Simulation summary

## Pb3SSe2 (space group P-3m1)
WC results
remark: doubtful: the gap is so narrow that the bands may be inverted
electron band mass: 0.12 m_e

## CsCu2P (space group I41/amd), at p = 0.5 GPa
PBEsol results
electron band mass: 0.40 m_e

## SbS2 (space group C2/m)
rev-vdW-DF2 results
electron band mass: 0.44 m_e

## AuS2Cl (space group C2221), -1% axial strain in the [100] direction
PBEsol+D3 results
electron band mass: 0.42 m_e

## ordered SnS0.5Se0.5 (space group Pmc21)
rev-vdW-DF2 results
electron band mass: 0.19 m_e

## Ag2HgSiS4 (space group Pmn21)
PBEsol results
electron band mass: 0.15 m_e

## CsZn2I5 (space group C2)
HSE06 results
electron band mass: 0.37 m_e

## Fr2AsOF5 (space group I4mm), -0.8% axial strain in the [110] direction
HSE06 results
electron band mass: 0.56 m_e

## BaMn2F6 (space group P-31m)
PBEsol results
electron band mass: 0.53 m_e

## GaAl6NAs6 (space group Cm), -1.2% axial strain in the [100] direction
r2SCAN results
electron band mass: 0.18 m_e

## InGa3Al3As7 (space group R3m), (0001) in-plane biaxial strain of -1.5%
HSE06 results
electron band mass: 0.09 m_e

## Sc2Se2Te (space group Immm), (001) in-plane biaxial strain of +0.5%
r2SCAN results
electron band mass: 0.60 m_e

## Rb2LiScH6 (space group Fm-3m)
HSE06 results
electron band mass: 0.77 m_e

## Cu2NbVO6 (space group R3), -1.5% axial strain in the [0001] direction
WC results
remark: doubtful
electron band mass: 2.00 m_e

## Pb3GeO5 (space group P-43m)
rSCAN results
electron band mass: 0.24 m_e

## AuAsS4 (space group C2/c)
r2SCAN results
electron band mass: 1.06 m_e